DFT results

SnGe2O3 (P21/m, no. 11) | rev-vdW-DF2 | hole mass (harmonic mean over directions): 0.763 m_e